According to DFT-r2SCAN, Ta<sub>4</sub>ZnSiC<sub>2</sub> (space group P-6m2) has a ⟨V<sub>Bader</sub>⟩(Ta) of 13.4 Å3, a ⟨V<sub>Bader</sub>⟩(Zn) of 18.2 Å3, a ⟨V<sub>Bader</sub>⟩(Si) of 17.6 Å3 and a ⟨V<sub>Bader</sub>⟩(C) of 11.2 Å3.
According to r²SCAN shifted to the HSE06 gap, NaLaOsO<sub>6</sub> (space group P312) has a refractive index in the long-wavelength limit of 2.50, a high-frequency dielectric constant of 6.27, a RI at 589 nm of 2.92, an optical anisotropy Δn in the long-wavelength limit of 0.114, a Δn at 589 nm of 0.315 and an absorption threshold for vertical transitions at α = 1 μm⁻¹ of 2.34 eV.
According to r²SCAN+rVV10, Y<sub>6</sub>Te<sub>5</sub>S (space group C2/m) has a cell volume per atom of 27.7 Å3/atom.
At the DFT-HSE06 level, Na2Ga2GeSe6 (space group Fdd2) shows a computed E<sub>g</sub> of 2.85 eV.
According to r²SCAN+U, Na<sub>2</sub>AgCeBr<sub>6</sub> (space group C2) has a μ_Ce of 1.01 μB.
At the r²SCAN+rVV10 level, HgAs<sub>2</sub> (space group C2/m) shows an ε<sub>2</sub>^inter(3 eV) of 18 and an ε<sub>2</sub>^inter(5 eV) of 9.4.
According to DFT-r2SCAN, SrMg5Ge3 (space group Cmcm) has an ε<sub>2</sub>^inter(3 eV) of 24 and an ε<sub>2</sub>^inter(5 eV) of 5.1.
At the r²SCAN shifted to the HSE06 gap level, PaCmO<sub>4</sub> (space group R-3m) shows a refractive index in the long-wavelength limit of 2.18, a high-frequency dielectric constant of 4.76, a RI at 589 nm of 2.23, an optical anisotropy Δn in the long-wavelength limit of 0.069, a Δn at 589 nm of 0.077 and an Abbe number V<sub>d</sub> of 31.